Computed values

* clean Ru(0001) surface, band of the antisymmetric C-H stretch of CH3 bonded to N (2 modes per cell) at the reacting site after the step NMe2* → MeN=CH2* + H* (earlier: NMe2 is adsorbed alone), cell area 1.0 nm²: r²SCAN+rVV10 (remark: not checked against measurements; the product may have lower forms) IR intensity per cell from the dynamic dipole normal to the surface 22 km/mol
* low-cristobalite SiO2(101) (single-silanol coverage: 4.9 nm⁻²), band of the bend of OH bonded to Si (mixed with the Si-O stretch of OH bonded to Si; the 3rd highest in wavenumber of 3 such; 2 modes per cell) at the reacting site after the step O-H* + Si(nPr)(OMe)3 → O-Si(OMe)3* + C3H8, cell area 1.6 nm²: rev-vdW-DF2 (remark: not checked against measurements; the product may have lower forms) IR intensity per cell from the dynamic dipole normal to the surface 100 km/mol
* H-terminated Si(100)-(2×1) (one H per dimer atom), band of the skeletal bend at N bonded to two C and Hf (mixed with the skeletal bend at Hf bonded to three N and Si; the 3rd highest in wavenumber of 3 such; 2 modes per cell) at the reacting site after the step Si-H* + Hf(NEt2)4 → Si-Hf(NEt2)3* + HNEt2, cell area 1.2 nm²: PBEsol (remark: not checked against measurements; the product may have lower forms) IR intensity per cell from the dynamic dipole normal to the surface 2.4 km/mol
* a-InGaZnO4 with 6.9 surface OH sites per nm², band of the Zr-O stretch of O bonded to two Zn and Zr (mixed with the symmetric Zn-O stretch of O bonded to two Zn and Zr; one mode per cell) at the reacting site after the step O-ZrCl3* + H2O → O-ZrCl2(OH)* + HCl (earlier: ZrCl4 binds at O-H and loses Cl as HCl), cell area 1.2 nm²: rev-vdW-DF2 (remark: not checked against measurements; one small patch, and a learned potential made the glass; other bonds also changed, which the equation doesn't show; the product may have lower forms) IR intensity per cell from the dynamic dipole normal to the surface 110 km/mol
* β-Si3N4(0001) with 6.0 OH and 6.0 NH per nm², band of the umbrella of CH3 bonded to N (mixed with the antisymmetric deformation of CH3 bonded to N; 6 modes per cell) at the reacting site after the step O-H* + Hf(NMe2)4 → O-Hf(NMe2)3* + HNMe2, 1.5 nm² cell: PBEsol (remark: not checked against measurements; the product may have lower forms; rough, from few k-points) infrared band strength per cell, summed over the two in-plane axes 26 km/mol